Calculated properties

α-cristobalite SiO₂(101) surface with 4.9 NH₂ groups per nm², reaction N-H* + Hf(MeCp)2Me(OMe) → N-Hf(MeCp)2Me* + MeOH (Hf(MeCp)2Me(OMe) = methoxo(methyl)bis(methylcyclopentadienyl)hafnium), 1.63 nm² cell
functional: ωB97M-V//r2SCAN+rVV10
remark: not checked against measurements; the gaseous product is hardly bound there; the slab has a lower form; the surface is metastable, as it has a lower form
reaction energy with the products still adsorbed, referenced to the separated reactants: 0.12 eV

amorphous HfO2 with 6.7 F per nm², MoOCl4 adsorbed, 1.19 nm² cell, gas at 10 Pa
functional: transition-state theory on optB88-vdW//r2SCAN+rVV10
remark: not checked against measurements; one patch of a glass that a learned potential made; the slab has a lower form
log10 of the fractional coverage of physisorbed or chemisorbed intact molecules in equilibrium with the gas at 250 °C, not counting reactions: -0.2

bare Ru(0001), tetrakis(dimethylamido)hafnium adsorbed on a full inhibitor layer of butyltrihydroxysilane (bound by Si(nBu)(OH)3 → SiC4H11O3* + ½ H2; 5.1 per nm²), 1.57 nm² cell
functional: transition-state theory on optB88-vdW//r2SCAN+rVV10
remark: not checked against measurements; with estimated vibrations
base-10 logarithm of the rate constant for desorption of the intact molecule in s⁻¹ at 150 °C: 10.0
base-10 logarithm of the rate constant for desorption of the intact molecule in s⁻¹ at 250 °C: 11.8
base-10 logarithm of the rate constant for desorption of the intact molecule in s⁻¹ at 350 °C: 13.0

clean Mo(110), reaction Ta(NtBu)(NMe2)3 → C10H26N4Ta* + H* (by C-H scission; Ta(NtBu)(NMe2)3 = (tert-butylimido)tris(dimethylamido)tantalum) at a full inhibitor layer of aniline (bound by aniline → C6H6N* + ½ H2; 2.6 per nm²), 1.54 nm² cell
functional: optB88-vdW//r2SCAN+rVV10
remark: not checked against measurements; an unconfirmed saddle
E_TS − E(separated reactants): 0.75 eV
activation barrier from the adsorbed state: 1.87 eV
inhibitor-induced shift in transition-state energy (inhibited minus uninhibited surface, each at its best site): 3.60 eV

bare W(110), reaction C4H9S* + H2O → BuSH + OH* at a full inhibitor layer of butanethiol (bound by BuSH → C4H9S* + ½ H2; 6.1 per nm²), 1.48 nm² cell
functional: rev-vdW-DF2//r2SCAN+rVV10
remark: r2SCAN+rVV10 missed its lab check on layers' densities and losses
E_TS − E(separated reactants): 0.48 eV
reaction energy with the products still adsorbed, referenced to the separated reactants: 0.32 eV
reaction energy from the separated reactants to the separated products: 1.37 eV
energy required to desorb the gaseous product: 1.05 eV

bare (100) face of TiN, reaction Si(nPr)Cl3 → SiC3H7Cl2* + Cl* (Si(nPr)Cl3 = trichloro(propyl)silane), 1.16 nm² cell, gas at 10 Pa
functional: transition-state theory on r2SCAN+rVV10
remark: this method missed its lab check on sticking probabilities; its electronic state is in doubt
log₁₀ of the net reaction rate per surface site (s⁻¹) at 150 °C, side reactions ignored: -2.0
log₁₀ of the net reaction rate per surface site (s⁻¹) at 250 °C, side reactions ignored: 1.0
log₁₀ of the net reaction rate per surface site (s⁻¹) at 350 °C, side reactions ignored: 2.9
log₁₀ of the net reaction rate per surface site (s⁻¹) at 450 °C, side reactions ignored: 2.7

clean Cu(111), reaction SiMe2Cl2 → C2H5Cl2Si* + H* (by C-H scission; SiMe2Cl2 = dichlorodimethylsilane), 0.88 nm² cell, gas at 10 Pa
functional: transition-state theory on r2SCAN+rVV10
remark: this method missed its lab check on sticking probabilities; assumes that the H is carried off; with estimated vibrations
log₁₀ of the net reaction rate per surface site (s⁻¹) at 150 °C, side reactions ignored: -9.0
log₁₀ of the net reaction rate per surface site (s⁻¹) at 250 °C, side reactions ignored: -7.2
log₁₀ of the net reaction rate per surface site (s⁻¹) at 350 °C, side reactions ignored: -5.9
log₁₀ of the net reaction rate per surface site (s⁻¹) at 450 °C, side reactions ignored: -5.0

amorphous Al₂O₃ with 7.2×10¹⁴ OH/cm², reaction [C2H5O]* + Mo(NtBu)2(NMe2)2 → NMe2* + [C2H5O]Mo(NtBu)2(NMe2) (Mo(NtBu)2(NMe2)2 = bis(tert-butylimido)bis(dimethylamido)molybdenum) at a full inhibitor layer of ethanol (bound by EtOH + OH* → C2H5O* + H2O; 5.4 per nm²), less one molecule per cell,, 1.11 nm² cell, gas at 10 Pa
functional: transition-state theory on optB88-vdW//r2SCAN+rVV10
remark: not checked against measurements; crowded by its periodic images; from a constrained structure, not a true saddle; in the adsorbed product the ligand only bridges to the surface; one patch of a glass that a learned potential made; the constraint may raise the top; the slab has a lower form; with estimated vibrations
log₁₀ of the net reaction rate per surface site (s⁻¹) at 150 °C, side reactions ignored: -12.6
log₁₀ of the net reaction rate per surface site (s⁻¹) at 250 °C, side reactions ignored: -11.2
log₁₀ of the net reaction rate per surface site (s⁻¹) at 350 °C, side reactions ignored: -10.3